r2SCAN+rVV10 predicts that PbSi6C7 (R3m) has a m_e* of 0.38 m₀.
PW91 gives scandium orthoniobate (ScNbO4) (P-4m2) (remark: doubtful) a m_e* of 0.63 m₀.
WC predicts that TiSiC2 (P6_3mc) (under biaxial strain of +1.6% in the (11-20) plane) has a m_e* of 0.69 m₀.
PBE+D3(BJ) gives Ga3PAs2 (Cm) (+2.4% [001] uniaxial strain, lateral dimensions fixed) a m_e* of 0.04 m₀.
vdW-DF-C09 gives CuBiO2 (Immm) (under biaxial strain of -2.25% in the (010) plane) a m_e* of 0.33 m₀.
DFT (PBEsol) gives Ga6P5As (P-4m2) (uniaxial strain ε = +1% along [100]) a m_e* of 0.32 m₀.
DFT (PBEsol) predicts that Cu4In3GaO8 (P-3m1) (+0.75% biaxial strain in the (0001) plane) has a m_e* of 0.48 m₀.
When CuGaS2 (I-42d) is measured, the electron mass is 0.13 m_e (phase-shift-difference). DFT (PBE) gives copper thiogallate (CuGaS2) (P6_3/mmc) a m_e* of 0.30 m₀.
r2SCAN+rVV10 predicts that Sc2Ge2Te5 (P-3m1) (under biaxial strain of +1% in the (11-20) plane) (remark: doubtful) has a m_e* of 0.56 m₀.
AM05 predicts that Ga2GeSiO7 (Cm) has a m_e* of 0.33 m₀.
vdW-DF-cx predicts that GeSc4Te7 (P-3m1) (under biaxial strain of +0.8% in the (0001) plane) has a m_e* of 0.67 m₀.
PW91 predicts that wurtzite AlN (P63mc) (-0.5% biaxial strain in the (10-10) plane) has a m_e* of 0.30 m₀.
r2SCAN+rVV10 predicts that 1T-hafnium(IV) selenide (P-3m1) (under biaxial strain of +1.5% in the (0001) plane) has a m_e* of 0.55 m₀.
DFT (PBE) gives dicopper selenide (Cu2Se) (Pn-3m) (at 3 gigapascals) a m_e* of 0.35 m₀.
DFT (r2SCAN) gives Mg2BVO6 (R3) a m_e* of 3.17 m₀.
DFT-LDA predicts that beta-trigermanium tetranitride (P6_3/m) has a m_e* of 0.27 m₀.